Computed values

formula & symmetry & method & CBM effective mass [m_0] \\
\hline
CsCrP2O7 & P21/c, no. 14 & r2SCAN+U & 3.60 \\
RaCo2(AsO4)2 & R-3, no. 148 & r2SCAN+U & 0.40 \\
TbAg(C2O4)(SO4)·H2O & C2/m, no. 12 & r2SCAN+rVV10 & 9.90 \\
BaZn2(SeO3)2Cl2 & R-3m, no. 166 & DFT-r2SCAN & 1.70 \\
Cs4PdP2Se8 & P21/c, no. 14 & r2SCAN+rVV10 & 4.50 \\
Ba6Sb3As & P21/c, no. 14 & r2SCAN+rVV10 & 0.32 \\
Na3HO & P21/m, no. 11 & DFT-r2SCAN & 0.66 \\
Mg6Bi3Sb & Cmc21, no. 36 & r2SCAN+rVV10 & 0.25 \\